DFT results

1. H/Si(110) surface, H-covered everywhere but the reaction site, reaction SiH2I2(g) → SiH2I* + I* (dissociative adsorption) at two bonded surface atoms (bare Si and bare Si), periodic surface cell, 1.25 nm²: r²SCAN+rVV10 length of the new Si-Si bond in the product 2.37 Å, length of the new I-Si bond in the product 2.49 Å
2. otherwise hydrogen-covered Si0.5Ge0.5(001)-(2×1) surface, reaction SiHCl3(g) → SiHCl2* + Cl* (dissociative adsorption) at the two atoms of one dimer (bare Si and bare Si), periodic surface cell, 2.46 nm²: r²SCAN+rVV10 (remark: one random arrangement of the alloy) length of the new Si-Si bond in the product 2.33 Å, length of the new Cl-Si bond in the product 2.08 Å
3. otherwise H-covered Si(001)-2×1, with one P atom in the nearest like top site that isn't bonded to the site, reaction Si2H6(g) → SiH3* + SiH3* (dissociative adsorption) at the two atoms of one dimer (bare Si and bare Si), no H on P, 2.36 nm² cell: r²SCAN+rVV10 length of the new Si-Si bond in the product (shorter of two) 2.34 Å, length of the new Si-Si bond in the product (longer of two) 2.34 Å
4. otherwise H-covered Si(001)-2×1, with one Ga atom in the nearest like top site that isn't bonded to the site, reaction Si2H6(g) → SiH3* + SiH3* (dissociative adsorption) at the two atoms of one dimer (bare Si and bare Si), no H on Ga, 2.36 nm² cell: r²SCAN+rVV10 length of the new Si-Si bond in the product (shorter of two) 2.33 Å, length of the new Si-Si bond in the product (longer of two) 2.34 Å
5. 4H-SiC(000-1) with single-bilayer steps and hydrogen passivation everywhere but the reaction site, reaction SiCl2(g) → SiCl2* (addition to dangling bonds; the Si atom bridges the two sites) at an atom of a step's edge and the lower terrace's nearest (bare Si and bare C), periodic surface cell, 2.62 nm²: r²SCAN+rVV10 length of the new Si-Si bond in the product 2.53 Å, length of the new Si-C bond in the product 1.91 Å
6. H-covered Si0.75Ge0.25(001)-2×1, strained to the lattice of Si (−1.0%), reaction Si3H8(g) + H* → SiH3* + Si2H6(g) (exchange with a surface group; the molecule's Si atom gives one of its own H atoms to the leaving group, and takes the surface's) at a surface Si atom, 2.36 nm² cell: r²SCAN+rVV10 (remark: one random arrangement of the alloy) length of the new Si-Si bond in the product 2.33 Å, length of the new Si-H bond in the product 1.49 Å
7. otherwise hydrogen-covered Si0.25Ge0.75(001)-(2×1) surface, reaction SiHCl3(g) → SiHCl2* + Cl* (dissociative adsorption) at the two atoms of one dimer (bare Si and bare Si), periodic surface cell, 2.51 nm²: r²SCAN+rVV10 (remark: one random arrangement of the alloy) length of the new Si-Si bond in the product 2.34 Å, length of the new Cl-Si bond in the product 2.08 Å
8. β-Si3N4(0001) slab with coverages of 6.0 nm⁻² for Si-H and 6.0 nm⁻² for NH, reaction Si-H* + SiMe3(NMe2) → Si-SiMe3* + HNMe2 (SiMe3(NMe2) = (dimethylamino)trimethylsilane), simulation cell cross-section 1.50 nm²: r²SCAN+rVV10 length of the new Si-Si bond in the product 2.36 Å